DFT results

At the RPBE level, a cobalt dopant on a titanium site (CoTi) in C54-TiSi2 (remark: not checked against measurements) shows a relaxation volume ΔV_rel of -7.2 Å³, a biaxial strain coefficient of the formation energy, (001) plane, tensile strain positive of 102 meV/% and a formation energy change per unit tensile strain under [100] uniaxial stress of 61 meV/%.
According to DD-r2SCAN, a tin dopant on a hafnium site (SnHf) in monoclinic HfO2 (#14) (in its lowest form at each charge) (remark: not checked against measurements) has a defect relaxation volume for q = 0 of -0.1 Å³, a formation energy sensitivity to equibiaxial tensile strain in the (001) plane for the defect with charge 0, ∂E_form/∂ε of 36 meV/% and a dE_f/dε (uniaxial stress ∥ [100], tensile ε > 0, q = 0) of 2 meV/%.